First-principles data

| crystal | symmetry | case | functional | remark | result |
|---|---|---|---|---|---|
| cubic calcium difluoride | - | La–O complex (La$_\text{Ca}$–O$_\text{F}$), most stable configuration of each charge state | HSE06 hybrid DFT | the supercell may bias an open shell's anisotropy; not checked against measurements | lowest eigenvalue of the elastic dipole tensor in charge state +1, with the Fermi level at the VBM (positive for lattice expansion) 3.6 eV; elastic dipole P$_{mid}$ (intermediate eigenvalue, positive for outward expansion of the crystal), charge +1, E$_F$ = VBM 7.7 eV; largest principal elastic dipole component, q = +1, Fermi level referenced to and set at the VBM (positive sign for lattice dilation) 7.7 eV |
| monoclinic ZrO2 | P21/c | F on O's site next to Sc on Zr's site, in its lowest form at each charge | DD-r2SCAN | not checked against measurements | P$_{min}$ (q = 0), lowest principal value of the elastic dipole tensor P$_{ij}$ (P > 0 for expansion) -3.3 eV; P$_2$ (q = 0), elastic dipole tensor eigenvalue with P$_1$ ≤ P$_2$ ≤ P$_3$ (positive for expansion) -0.2 eV; maximum eigenvalue of the elastic dipole tensor P$_{ij}$ for q = 0 (positive = expansive) 1.2 eV |
| cubic zinc(II) sulfide | - | Ag–Na complex (Ag$_\text{Zn}$–Na$_\text{Zn}$), most stable configuration of each charge state | r2SCAN meta-GGA | not checked against measurements | P$_{min}$ (q = 0), lowest principal value of the elastic dipole tensor P$_{ij}$ (P > 0 for expansion) 3.4 eV; P$_2$ (q = 0), elastic dipole tensor eigenvalue with P$_1$ ≤ P$_2$ ≤ P$_3$ (positive for expansion) 12.7 eV; maximum eigenvalue of the elastic dipole tensor P$_{ij}$ for q = 0 (positive = expansive) 14.2 eV |
| w-aluminium nitride | - | Sc–Y complex (Sc$_\text{Al}$–Y$_\text{Al}$), most stable configuration of each charge state | HSE06 hybrid DFT | not checked against measurements | P$_{min}$ (q = 0), lowest principal value of the elastic dipole tensor P$_{ij}$ (P > 0 for expansion) 17.9 eV; P$_2$ (q = 0), elastic dipole tensor eigenvalue with P$_1$ ≤ P$_2$ ≤ P$_3$ (positive for expansion) 29.5 eV; maximum eigenvalue of the elastic dipole tensor P$_{ij}$ for q = 0 (positive = expansive) 30.2 eV |
| sapphire (aluminium oxide) | - | La–Si complex (La$_\text{Al}$–Si$_\text{Al}$), most stable configuration of each charge state | DD-r2SCAN | not checked against measurements | lowest eigenvalue of the elastic dipole tensor in charge state -1, with the Fermi level at the VBM (positive for lattice expansion) 31.1 eV; elastic dipole P$_{mid}$ (intermediate eigenvalue, positive for outward expansion of the crystal), charge -1, E$_F$ = VBM 54.3 eV; largest principal elastic dipole component, q = -1, Fermi level referenced to and set at the VBM (positive sign for lattice dilation) 61.0 eV |
| zinc-blende indium monophosphide | - | P–Si complex (P$_\text{In}$–Si$_\text{In}$), most stable configuration of each charge state | DD-r2SCAN | the pair may not be bound | lowest eigenvalue of the elastic dipole tensor in charge state +3, with the Fermi level at the VBM (positive for lattice expansion) -11.8 eV; elastic dipole P$_{mid}$ (intermediate eigenvalue, positive for outward expansion of the crystal), charge +3, E$_F$ = VBM -11.0 eV; largest principal elastic dipole component, q = +3, Fermi level referenced to and set at the VBM (positive sign for lattice dilation) -10.0 eV |
| HfZrO4 | Pc | Al on Zr's site next to Y on Zr's site, an ordered alloy, in its lowest form at each charge | r2SCAN meta-GGA | not checked against measurements | P$_{min}$ (q = 0), lowest principal value of the elastic dipole tensor P$_{ij}$ (P > 0 for expansion) 3.5 eV; P$_2$ (q = 0), elastic dipole tensor eigenvalue with P$_1$ ≤ P$_2$ ≤ P$_3$ (positive for expansion) 5.6 eV; maximum eigenvalue of the elastic dipole tensor P$_{ij}$ for q = 0 (positive = expansive) 14.4 eV |
| rutile tin(IV) oxide | P4$_2$/mnm | Ca at the Sn position (Ca$_\text{Sn}$), most stable configuration of each charge state | DD-r2SCAN | the supercell may bias an open shell's anisotropy; not checked against measurements | lowest eigenvalue of the elastic dipole tensor in charge state -1, with the Fermi level at the VBM (positive for lattice expansion) 16.4 eV; elastic dipole P$_{mid}$ (intermediate eigenvalue, positive for outward expansion of the crystal), charge -1, E$_F$ = VBM 16.9 eV; largest principal elastic dipole component, q = -1, Fermi level referenced to and set at the VBM (positive sign for lattice dilation) 19.5 eV |